Simulation summary

C_3≡Si• defect near the interface of SiO<sub>2</sub> on the polar faces of 4H-SiC, 0.8 Å inside 4H-SiC from interface 1, SiO<sub>2</sub>/4H-SiC on the (0001) Si face
functional: hybrid DFT (HSE06)
remark: one site in one model; this method failed its lab check
transition level above valence band of amorphous SiO2 (0/-1): 5.23 eV
transition level below conduction band of amorphous SiO2 (0/-1): 2.24 eV

the gas-phase abstraction Ir(EtCp)(chd) + H → Ir(cyclo[C(CHCH3)CHCHCHCH])(chd) + H2, chd: 1,3-cyclohexadiene
functional: ωB97M-V//ωB97X-D3(BJ)
Eckart tunneling factor at the highest transition state (100 °C): 3.5
Eckart tunneling factor at the highest transition state (200 °C): 2.2
Eckart tunneling factor at the highest transition state (300 °C): 1.7
Eckart tunneling factor at the highest transition state (400 °C): 1.5

methylated amorphous SiO2 (a model of SiOCH), with 2.8 Si-CH3 and 1.4 OH per nm², reaction O-H* + Ru(tmm)(CO)3 → O-Ru(CO)3(tmm·H)* (Ru(tmm)(CO)3 = tricarbonyl(trimethylenemethane)ruthenium) at a full inhibitor layer of (dimethylamino)trimethylsilane (bound by SiMe3(NMe2) + H* → SiC3H9* + C2H7N; 0.7 per nm²), 1.45 nm² cell, gas at 10 Pa
functional: transition-state theory on optB88-vdW//r²SCAN+rVV10
remark: not checked against measurements; one patch of a glass that a learned potential made; the slab may have a lower form; with estimated vibrations
log10 of the rate constant of the reaction from the adsorbed state in s⁻¹ (250 °C): -3.6

gas-phase reaction AlH2(OiPr) → AlH2 + OiPr
functional: a collision-limit estimate on r²SCAN-D4//PBE0-D3(BJ)
remark: not checked against measurements
log10 of an upper bound on the high-pressure rate constant in s⁻¹ (200 °C): -32.4
log10 of an upper bound on the high-pressure rate constant in s⁻¹ (300 °C): -23.5
log10 of an upper bound on the high-pressure rate constant in s⁻¹ (400 °C): -17.2